Simulation summary

BaCaAu4 [P6/mmm], (10-13) face
functional: r²SCAN
work function: 2.8 eV

Ag2In3AsS4 [Cmc2_1]
functional: r²SCAN
formation energy: -0.5 eV/atom

LaGa3O6 [C2/c], wavelength: 213, thickness: 1200, diameter: 40, bias: 3, gap: HSE06, bands: semilocal, electron mobility: 122
functional: HSE06, with r²SCAN's spin-orbit correction
remark: with an input set by hand
calculated band gap in the photodiode: 4.63 eV

AlS [C2/m]
functional: r²SCAN
volume: 23 Å³/atom

Ba2Sc2O5 [Pbam]
functional: HSE06
calculated least direct gap: 4.32 eV

HgCd3GeTe6 [C2]
functional: Boltzmann equation in r²SCAN
share of the lattice thermal conductivity that is tunnelling between modes at 300 K by the Boltzmann equation in r2SCAN: 6.63 %
ratio of the best direction's lattice thermal conductivity to the worst's at 300 K by the Boltzmann equation in r2SCAN: 1.48
lattice thermal conductivity in its worst direction at 300 K by the Boltzmann equation in r2SCAN: 0.82 W/(m K)
mean width of the phonons, as a share of their frequency, at 300 K by the Boltzmann equation in r2SCAN: 2.62 %
mean lattice thermal conductivity in r2SCAN at 300 K: 1.07 W/(m K)

Lu2O2Se [P63/mmc]
functional: r²SCAN+rVV10
bulk modulus: 133 GPa

Cs2TlInSb2 [P-1]
functional: r²SCAN+rVV10
density: 5.90 g/cm³
energy above competing phases: -17 meV/atom
cohesive energy: 2.51 eV/atom